{"formula": "tantalum nitride TaN", "sg": "P-62m", "case": "Fe dopant on a N site, element-rich limits at μi = μi(pure element) or where a vacancy formation energy reaches zero, other compounds neglected", "xc": "PBEsol on r2SCAN geometries", "remark": "not checked against measurements; may not be converged with the cell's size", "defect formation energy of dissolved Fe, Ta-rich chemical potentials, bulk Fe reference [eV]": 3.68, "defect formation energy of dissolved Fe, N-rich chemical potentials, bulk Fe reference [eV]": 6.37}
{"formula": "aqueous-phase reaction of In(OH)2(NHInF2(H2O))(H2O) with H2O to give In(OH)2(NH2)(H2O) and InF2(OH)(H2O)", "case": "pure water as a continuum only, non-dissociated solutes at 1 mol/L", "xc": "ωB97M-V/C-PCM//B3LYP-D4", "remark": "checked against only a few measurements", "reaction free energy at 25 °C [kJ/mol]": 14.7}
{"formula": "reaction GeH2(GeH3)-GeH3 + OH⁻ (Ge-Ge cleavage, aqueous, Ge cluster model)", "case": "2 more waters included explicitly, 1 mol dm⁻³ etchant, proceeds directly with no adduct", "xc": "PBE0-D3(BJ)/SMD//B3LYP-D4", "remark": "this method missed its lab check; ωB97M-V's barriers for Ge and SiGe are far above those from measured etch rates", "Gibbs free energy barrier at 25 °C (largest rise from the reactants or any preceding minimum) [kJ/mol]": 94.1, "log10 of the Eyring rate constant per bond (s⁻¹) at 25 °C and 1 M etchant": -3.7}
{"formula": "abstraction ScBr3(g) + CH3(g) → ScBr2(g) + CH3Br(g)", "xc": "PW6B95-D3(BJ)//ωB97X-D3(BJ)", "remark": "the same calculation in ωB97M-V missed its lab check on transition metals' reaction enthalpies", "enthalpy of reaction at 298 K [kJ/mol]": 127.0}
{"formula": "rutile TiO2", "case": "Ga dopant on a Ti site adjacent to an O monovacancy, charge 0, spin 1/2, about C1 symmetry, nucleus: O with 3 Ti at 1.86 to 2.02 Å, 2.02 Å from the atom with the most spin", "xc": "HSE06 hybrid DFT", "remark": "the defect's images may have set the spin's place", "¹⁷O A-tensor eigenvalue of smallest magnitude [MHz]": 0.55, "oxygen-17 hyperfine interaction tensor eigenvalue with the middle absolute value [MHz]": 8.12, "largest-magnitude principal value of the ¹⁷O hyperfine tensor [MHz]": 10.4, "core correction A1c to the ¹⁷O Fermi-contact hyperfine coupling [MHz]": -1.34}
{"formula": "amorphous SiOCN with 11% H (modelled as Si40O40N18C10H14)", "case": "reaction Si-N + CH3OH → Si-OCH3 + H-N of one molecule with one Si-N bond, at one 1.74 Å bond picked as typical, with the attacked Si bonded to 2 O and 2 N, and the leaving N to 3 Si at angles of 107° and 124° to the bond", "xc": "rev-vdW-DF2 on r2SCAN+rVV10 geometries", "remark": "not checked against measurements; the glass is a bond-switching model", "energy of the molecular precursor state relative to the gas-phase molecule plus the empty glass [eV]": -0.71}
{"formula": "amorphous phase of In-Ga-Zn-O with 2:3:1 cation stoichiometry", "case": "O atom (bonded to 1 In and 2 Ga; 2.99 Å from the defect) at an O vacancy holding one H (charge +1; as H on metal; the missing O was bonded to 1 In and 2 Ga; nearest metals Ga at 1.6 Å, In at 2.5 Å, Ga at 2.8 Å, Ga at 2.8 Å and In at 3.2 Å)", "xc": "HSE06 on r2SCAN geometries", "remark": "such values missed their lab check; a learned potential made the glass; includes a lasting rearrangement of the glass", "NQCC C_Q for ¹⁷O [MHz]": 4.93}
{"formula": "amorphous indium gallium oxide with an atomic In:Ga ratio of 1:2", "case": "O atom (neighbours Ga at 1.91 Å (which has 5 O), Ga at 2.00 Å (5 O), In at 2.10 Å (5 O)), pristine, quenched model 3, 1 eV broadening, energies calibrated against the measured ZnO peak", "xc": "LAK with a full core hole on r2SCAN geometries", "remark": "such values missed their lab check; a learned potential made the glass", "E_peak (O K-edge XAS, peak 5 of 5) [eV]": 545.4}